Simulation summary

a tetragonal WSi₂(101)/cubic InP(110) stack was studied in r²SCAN+rVV10 with HSE06 band edges (remark: this method failed a lab check: a barrier's change between two metals on one substrate), where its n-type SBH equals 0.0490 eV and its p-type SBH equals 1.33 eV.